Q: What does r2SCAN meta-GGA give for an O atom (bonded to 2 In, 1 Ga and 1 Zn; 3.59 Å from the defect) at interstitial H (charge +1; as a hydroxyl; nearest metals In at 2.6 Å, In at 2.7 Å, In at 2.8 Å, Ga at 2.8 Å and In at 3.0 Å) in amorphous In-Ga-Zn oxide (In:Ga:Zn = 3:1:1) (remark: such values missed their lab check; a learned potential made the glass)?
A: The ¹⁷O quadrupolar coupling constant C_Q is 1.75 MHz and the η (EFG) is 0.74.

Q: What does transition-state theory with Eckart tunneling on ωB97M-V//ωB97X-D3(BJ) give for the reaction of SiCl(CH₃)₃ with HCl to form SiCl₂(CH₃)₂ and CH₄ in the gas phase (remark: this method missed its lab check on rates)?
A: The log10 of the fraction of collisions leading to reaction at 100 °C (high-pressure limit) is -25.6, the log10 of the fraction of collisions leading to reaction at 200 °C (high-pressure limit) is -21.1, the log10 of the fraction of collisions leading to reaction at 300 °C (high-pressure limit) is -18.1 and the log10 of the fraction of collisions leading to reaction at 400 °C (high-pressure limit) is -16.0.

Q: What does r2SCAN meta-GGA give for Os₂B₃ in P6₃/mmc, hexagonal (DFT-r2SCAN optimised crystal structure)?
A: The a-axis ρ₀λ figure of merit in the constant-mean-free-path approximation is 13.5 ×10⁻¹⁶ Ω m², the ρ₀λ product along c (constant mean free path approximation) is 23.9 ×10⁻¹⁶ Ω m² and the ρλ (constant λ, from direction-averaged σ) is 15.8 ×10⁻¹⁶ Ω m².

Task: estimate the transition-state theory on ωB97M-V//r2SCAN+rVV10 result for the reaction O-H* + MoO2Cl2 → O-MoO2Cl* + HCl at a full inhibitor layer of benzotriazole (bound by benzotriazole + OH* → C6H4N3* + H2O; 2.1 per nm²) on amorphous SiO2 with 4.1 OH per nm² (1.45 nm² cell, gas at 10 Pa) (remark: not checked against measurements; one patch of a glass that a learned potential made; the slab has a lower form; with estimated vibrations).
Answer: common logarithm of the net per-site reaction rate in s⁻¹ at 250 °C, competition from other reactions ignored -3.1, common logarithm of the net per-site reaction rate in s⁻¹ at 400 °C, competition from other reactions ignored -2.5 and common logarithm of the net per-site reaction rate in s⁻¹ at 550 °C, competition from other reactions ignored -2.0

Task: estimate the RPBE ΔSCF on r2SCAN+rVV10 geometries result for a C atom (in C2H5; bonded to 2 H and C, and to Al of the surface) of reacted ZnEt2 (split into C2H5Zn (on Al) and C2H5 (on Al)) on clean Al(111) surface (adsorption density 0.91 nm⁻²) (remark: its lab check passed, but had no case like this; other products may be lower).
Answer: C 1s binding energy (referenced to the Fermi level, calibrated to one measured line) 283.19 eV

Task: estimate the RPBE//rev-vdW-DF2 result for PF₃ adlayer/β-Mo₂N(001) (Mo/N-terminated) (cell cross-section 1.08 nm^2) (remark: not checked against measurements).
Answer: E_ads per adsorbate at 5.6 nm⁻² (average, negative = bound) -0.44 eV

Task: estimate the r2SCAN meta-GGA result for an O atom (bonded to 3 In; 3.28 Å from the defect) at an O vacancy (charge +2; the missing O was bonded to 4 In; nearest metals In at 2.2 Å, In at 2.3 Å, In at 2.3 Å, In at 2.7 Å and In at 3.6 Å) in am-In₂O₃ (remark: such values missed their lab check; a learned potential made the glass; includes a lasting rearrangement of the glass).
Answer: ¹⁷O quadrupolar coupling constant C_Q 4.98 MHz and η (EFG) 0.66

Q: What does RPBE at r2SCAN's lattice give for the vacancy–H complex (V_{O}–Hᵢ) in monoclinic HfO₂ (C1-symmetric defect at the 3-fold O site, q = +1) (remark: the H fills the vacancy)?
A: The mean separation of the defect's hydrogen atom from 2 neighbouring hafnium atoms is 2.124 Å.

Q: What does r2SCAN+rVV10 + spin-orbit coupling give for Bi substitutional at the W site of freestanding single-layer 2H-WSe₂ (remark: such values missed their lab check)?
A: The (+1/0) charge transition level above the VBM is -0.14 eV, the (+1/0) charge transition level below the CBM is 1.55 eV, the defect level ε(+1/0) with respect to the vacuum level is -5.23 eV, the (0/-1) charge transition level above the VBM is 0.69 eV, the (0/-1) charge transition level below the CBM is 0.73 eV and the defect level ε(0/-1) with respect to the vacuum level is -4.40 eV.

Q: What does r2SCAN + T-matrix and Boltzmann transport give for Pt on the C site (PtC) in 4H-SiC in P6₃mc, hexagonal (4H, C(k) site, q = +2, free-carrier scattering neglected, directionally averaged) (remark: this method missed its lab check on dopants that give free carriers; the defect's scattering is probably a little low; rough, as it's largely extrapolated to long waves)?
A: The κ_ph (T = 300 K, n_def = 1 × 10²¹ cm⁻³) is 28.8 W/m-K.

Task: estimate the HSE06 hybrid DFT result for interstitial As in GeSi3 in P-4m2 (an ordered alloy).
Answer: shortest As–Ge bond length, q = +1 2.32 Å, shortest As–Si bond length, q = 0 2.26 Å and shortest As–Si bond length, q = -1 2.25 Å

Q: What does PBE0-D3(BJ)//ωB97X-D3(BJ) give for the gas-phase ion-pair formation e⁻ + ZnCl2(NHMe2) → ZnCl2⁻ + HNMe2⁺ + e⁻ (remark: not checked against measurements)?
A: The thermochemical reaction threshold ΔE(0 K) is 7.96 eV.